Computed values

1. ligand exchange between [SbF₂(OH)₄]⁻ and HF yielding [SbF₃(OH)₃]⁻ and H₂O in aqueous solution: r2SCAN-D4/SMD//B3LYP-D4 with 12 explicit outer waters (remark: not checked against measurements, and ωB97M-V/SMD's mean absolute error on binding constants is 1.8 log units) logarithmic equilibrium constant log K at 25 °C 2.3
2. ligand exchange between [MoOF₄(H₂O)]⁻ and HF yielding [MoF₅(OH)]⁻ and H₂O in aqueous solution: ωB97M-V/C-PCM//B3LYP-D4 with no outer waters (remark: not checked against measurements, and ωB97M-V/SMD's mean absolute error on binding constants is 8.1 log units) logarithmic equilibrium constant log K at 25 °C -9.7
3. reaction of [VO₂Cl(OH)]⁻ with Cl⁻ and H⁺ in water to give [VO₂Cl₂]⁻ and H₂O: ωB97M-V/SMD//B3LYP-D4 with 12 explicit outer waters (remark: not checked against measurements, and ωB97M-V/SMD's mean absolute error on binding constants is 1.8 log units) logarithmic equilibrium constant log K at 25 °C -4.4, standard Gibbs free energy of reaction at 25 °C 25.1 kJ/mol
4. ligand exchange between [Si(H₂SiO₄)(OH)₃]⁻ and H₄SiO₄ yielding [Si(H₂SiO₄)(H₃SiO₄)(OH)₂]⁻ and H₂O in aqueous solution, ligand, in any protonation state: silicate: LC-ωPBE-D3(BJ)/SMD//B3LYP-D4 with no outer waters (remark: not checked against measurements, and ωB97M-V/SMD's mean absolute error on binding constants is 8.1 log units) logarithmic equilibrium constant log K at 25 °C 5.0
5. aqueous conversion of [WO₂(OH)₂(H₂O)₂] and C₂H₂O₄ into [WO(C₂O₄)(OH)₂(H₂O)] with elimination of 2 H₂O, ligand, in any protonation state: oxalate: ωB97M-V/SMD//B3LYP-D4 with no outer waters (remark: not checked against measurements, and ωB97M-V/SMD's mean absolute error on binding constants is 8.1 log units) logarithmic equilibrium constant log K at 25 °C 4.8, standard Gibbs free energy of reaction at 25 °C -27.1 kJ/mol
6. the aqueous equilibrium [Zr(OH)4(H2O)2] + C2H5NO2 ⇌ [Zr(C2H4NO2)(OH)3(H2O)] + 2 H2O, ligand, in any protonation state: acetohydroxamate: ωB97M-V/SMD//B3LYP-D4 with 12 explicit outer waters (remark: not checked against measurements, and ωB97M-V/SMD's mean absolute error on binding constants is 1.8 log units) logarithmic equilibrium constant log K at 25 °C 7.5, standard Gibbs free energy of reaction at 25 °C -42.9 kJ/mol
7. aqueous conversion of [TeF(OH)₃(H₂O)] and HF into [TeF₂(OH)₂] with elimination of 2 H₂O: LC-ωPBE-D3(BJ)/SMD//B3LYP-D4 with no outer waters (remark: not checked against measurements, and ωB97M-V/SMD's mean absolute error on binding constants is 8.1 log units) logarithmic equilibrium constant log K at 25 °C 9.0
8. ligand-exchange equilibrium [NbO(O₂)(OH)(H₂O)₃] + H₂O₂ ⇌ [Nb(O₂)₂(OH)(H₂O)₃] + H₂O in water, ligand, in any protonation state: peroxide: PBE0-D3(BJ)/SMD//B3LYP-D4 with no outer waters (remark: not checked against measurements, and ωB97M-V/SMD's mean absolute error on binding constants is 8.1 log units) logarithmic equilibrium constant log K at 25 °C 2.9
9. ligand exchange between [Sb(OH)₄]⁻ and H₃PO₄ yielding [Sb(HPO₄)(OH)₂(H₂O)]⁻ and H₂O in aqueous solution, ligand, in any protonation state: phosphate: ωB97M-V/SMD//B3LYP-D4 with 12 explicit outer waters plus a DLPNO-CCSD(T) correction found without them (remark: not checked against measurements, and ωB97M-V/SMD's mean absolute error on binding constants is 1.8 log units) logarithmic equilibrium constant log K at 25 °C 12.6
10. the aqueous equilibrium [SiO2F2]²⁻ + HF + H2O ⇌ [SiF3(OH)3]²⁻: DLPNO-CCSD(T)/CBS//B3LYP-D4 plus ωB97M-V/SMD solvation with no outer waters (remark: not checked against measurements, and ωB97M-V/SMD's mean absolute error on binding constants is 8.1 log units) logarithmic equilibrium constant log K at 25 °C 9.9
11. the aqueous equilibrium [As(OH)3] + C6H6O2 ⇌ [As(C6H4O2)(OH)] + 2 H2O, ligand, in any protonation state: catecholate: ωB97M-V/C-PCM//B3LYP-D4 with no outer waters (remark: not checked against measurements, and ωB97M-V/SMD's mean absolute error on binding constants is 8.1 log units) logarithmic equilibrium constant log K at 25 °C 0.5
12. ligand exchange reaction [PtCl₄(OH)₂]²⁻ + Cl⁻ + H⁺ → [PtCl₅(OH)]²⁻ + H₂O in water: ωB97M-V/SMD//B3LYP-D4 with 12 explicit outer waters (remark: not checked against measurements, and ωB97M-V/SMD's mean absolute error on binding constants is 1.8 log units) logarithmic equilibrium constant log K at 25 °C 3.5, standard Gibbs free energy of reaction at 25 °C -19.9 kJ/mol
13. ligand exchange between [VO(O₂)(OH)₂]⁻ and H₂O₂ yielding [VO(O₂)₂(H₂O)]⁻ and H₂O in aqueous solution, ligand, in any protonation state: peroxide: ωB97M-V/SMD//B3LYP-D4 with no outer waters (remark: not checked against measurements, and ωB97M-V/SMD's mean absolute error on binding constants is 8.1 log units) logarithmic equilibrium constant log K at 25 °C 4.9, standard Gibbs free energy of reaction at 25 °C -27.8 kJ/mol
14. binding of HCO₃⁻ to [Hf(OH)₄(H₂O)₂] in water with uptake of one H⁺ to form [Hf(CO₃)(OH)₂(H₂O)₃] and H₂O, ligand, in any protonation state: carbonate: r2SCAN-D4/SMD//B3LYP-D4 with 12 explicit outer waters (remark: not checked against measurements, and ωB97M-V/SMD's mean absolute error on binding constants is 1.8 log units) logarithmic equilibrium constant log K at 25 °C 9.1
15. ligand exchange reaction [HfCl(OH)₅]²⁻ + Cl⁻ + H⁺ → [HfCl₂(OH)₄]²⁻ + H₂O in water: ωB97M-V/SMD//B3LYP-D4 with 12 explicit outer waters plus a DLPNO-CCSD(T) correction found without them (remark: not checked against measurements, and ωB97M-V/SMD's mean absolute error on binding constants is 1.8 log units) logarithmic equilibrium constant log K at 25 °C 3.8
16. reaction [VO₂(H₂O)₄]⁺ + C₂H₄O₂ ⇌ [VO₂(C₂H₄O₂)(H₂O)₃]⁺ + H₂O in aqueous solution, ligand, in any protonation state: acetate: r2SCAN-D4/SMD//B3LYP-D4 with 12 explicit outer waters (remark: not checked against measurements, and ωB97M-V/SMD's mean absolute error on binding constants is 1.8 log units) logarithmic equilibrium constant log K at 25 °C -0.9
17. aqueous-phase ligand substitution step [TiO(OH)₄]²⁻ + HF ⇄ [TiOF(OH)₃]²⁻ + H₂O: LC-ωPBE-D3(BJ)/SMD//B3LYP-D4 with no outer waters (remark: not checked against measurements, and ωB97M-V/SMD's mean absolute error on binding constants is 8.1 log units) logarithmic equilibrium constant log K at 25 °C 13.6
18. ligand-exchange equilibrium [MoO₂F₂(H₂O)₂] + HF ⇌ [MoOF₃(OH)(H₂O)] + H₂O in water: r2SCAN-D4/SMD//B3LYP-D4 with 12 explicit outer waters (remark: not checked against measurements, and ωB97M-V/SMD's mean absolute error on binding constants is 1.8 log units; a species often fell apart among outer waters) logarithmic equilibrium constant log K at 25 °C -7.8
19. ligand exchange between [Ge(OH)₅]⁻ and C₂H₂O₄ yielding [Ge(C₂O₄)(OH)₃(H₂O)]⁻ and H₂O in aqueous solution, ligand, in any protonation state: oxalate: ωB97M-V/SMD//B3LYP-D4 with no outer waters (remark: not checked against measurements, and ωB97M-V/SMD's mean absolute error on binding constants is 8.1 log units) logarithmic equilibrium constant log K at 25 °C 12.6, standard Gibbs free energy of reaction at 25 °C -72.1 kJ/mol
20. the aqueous equilibrium [MoO2(C2H4NO2)(OH)(H2O)] + C2H5NO2 ⇌ [MoO2(C2H4NO2)(C2H5NO2)(OH)] + H2O, ligand, in any protonation state: glycinate: r2SCAN-D4/SMD//B3LYP-D4 with 12 explicit outer waters (remark: not checked against measurements, and ωB97M-V/SMD's mean absolute error on binding constants is 1.8 log units) logarithmic equilibrium constant log K at 25 °C 0.7
21. aqueous-phase ligand substitution step [SiF₅(OH)]²⁻ + HF ⇄ [SiF₆]²⁻ + H₂O: ωB97M-V/SMD//B3LYP-D4 with no outer waters (remark: not checked against measurements, and ωB97M-V/SMD's mean absolute error on binding constants is 8.1 log units) logarithmic equilibrium constant log K at 25 °C 11.2, standard Gibbs free energy of reaction at 25 °C -63.7 kJ/mol
22. aqueous equilibrium [AsO2(OH)2]⁻ + C3H4O4 ⇌ [As(C3H2O4)(OH)4]⁻, ligand, in any protonation state: malonate: PBE0-D3(BJ)/SMD//B3LYP-D4 with no outer waters (remark: not checked against measurements, and ωB97M-V/SMD's mean absolute error on binding constants is 8.1 log units) logarithmic equilibrium constant log K at 25 °C -2.1
23. reaction of [MoO₃(OH)]⁻ with Cl⁻ and H⁺ in water to give [MoO₃Cl]⁻ and H₂O: r2SCAN-D4/SMD//B3LYP-D4 with 12 explicit outer waters (remark: not checked against measurements, and ωB97M-V/SMD's mean absolute error on binding constants is 1.8 log units) logarithmic equilibrium constant log K at 25 °C -6.7
24. reaction of [TaOCl(OH)₃(H₂O)]⁻ with Cl⁻ and H⁺ in water to give [TaCl₂(OH)₄]⁻ and H₂O: r2SCAN-D4/SMD//B3LYP-D4 with no outer waters and a literature proton hydration energy (remark: not checked against measurements, and ωB97M-V/SMD's mean absolute error on binding constants is 8.1 log units) logarithmic equilibrium constant log K at 25 °C 8.8